Calculated properties

Task: estimate the HSE06 result for an H-decorated O vacancy near the Al₂O₃ interface on the In-terminated InP(001) surface (0.1 Å into the amorphous Al2O3 from interface 1, the upper cation-terminated (001) face of InP against Al2O3) (remark: one site in one model; includes a wider rearrangement of the stack; a lower structure may be missing; the passivant doesn't stay bonded at the defect; a nearby site is lower; a lower state of another sort isn't counted; not checked against measurements).
Answer: binding energy (positive if bound) relative to a free H atom (Fermi level at the VBM of InP) 4.85 eV

Q: What does HSE06 give for interstitial F in amorphous In-Ga-Zn oxide (In:Ga:Zn = 1:4:1) (remark: a learned potential made the glass; not checked against measurements; a lower hop is often missed; one hop doesn't show how mobile it is)?
A: The standard deviation over sites of the lowest single-hop barrier (charge -1, F moves to another place) is 0.45 eV.

Task: estimate the r2SCAN result for the O atom (of those within 4 Å) whose 1s level changes most at interstitial H (charge -1) in amorphous mixed oxide of indium, gallium and zinc in the atomic proportions 1:2:1 (remark: such values missed their lab check; a learned potential made the glass; most sites include a lasting rearrangement of the glass; most sites probably have a lower form).
Answer: size of the quadrupole coupling C_Q of ¹⁷O (mean over 31 sites) 4.05 MHz, size of the quadrupole coupling C_Q of ¹⁷O (lowest of 31 sites) 2.32 MHz, size of the quadrupole coupling C_Q of ¹⁷O (highest of 31 sites) 6.59 MHz, scatter (1σ) of the size of the quadrupole coupling C_Q of ¹⁷O (over 31 sites) 1.13 MHz, size of the quadrupole coupling C_Q of ¹⁷O (mean over the 6 sites where it's bonded to 2 Ga and 1 Zn) 4.94 MHz and size of the quadrupole coupling C_Q of ¹⁷O (mean over the 4 sites where it's bonded to 1 In and 2 Ga) 4.23 MHz

Q: What does r2SCAN+rVV10 give for the polar Pca2₁ phase of ZrO₂ with 6.25 cat.% Mg and 12.5 cat.% Ta (mechanically free, single SQS configuration Zr₂₆Ta₄Mg₂O₆₄, uniform polarization flip, spacer layers turn polar and polar layers turn into spacers)?
A: The mean travel of the anions relative to the cations is 0.550 Å and the effective charge of an anion over its travel is -1.98 e.

Q: What does r2SCAN give for an O atom (bonded to 1 Ga and 3 Zn; to 1 Ga and 2 Zn without the defect; 3.42 Å from the defect) at an O vacancy holding one H (charge -1; as H on metal; the missing O was bonded to 1 Ga and 2 Zn; nearest metals Zn at 1.2 Å, Zn at 1.8 Å, Ga at 1.9 Å, Zn at 3.3 Å and Ga at 3.8 Å) in underdense amorphous InGaZnO₄ of density 5.53 g/cm³ (remark: such values missed their lab check; a learned potential made the glass; it may ionize in a larger cell; metals trap two of the electrons, and in HSE06 such forms are almost never as stable as charge +1)?
A: The quadrupole coupling C_Q of ¹⁷O is -2.30 MHz and the field-gradient asymmetry η is 0.37.

Task: estimate the r2SCAN with semicore states result for an O atom (bonded to 4 Zn at 1.95 to 2.02 Å) in amorphous indium-zinc oxide (1:3 In:Zn) (pristine structure from quench run 5) (remark: such values missed their lab check; a learned potential made the glass).
Answer: quadrupole coupling C_Q of ¹⁷O -2.32 MHz

Q: What does binary-encounter-Bethe (BEB) theory on Hartree-Fock orbitals with an ωB97M-V threshold give for gaseous WO2(NEt2)2 (name: bis(diethylamido)dioxotungsten) (remark: not checked against measurements)?
A: The peak total electron-impact ionization cross section is 30.6 Å² and the electron energy at the peak of the ionization cross section is 82 eV.

Task: estimate the rev-vdW-DF2 result for the reaction AlF2I* → AlFI* + F* on Al-terminated Ni2Al3(10-11) (remark: this method missed its lab check).
Answer: activation barrier from the adsorbed reactant 0.63 eV and energy of the transition state relative to the gas-phase reactant -2.07 eV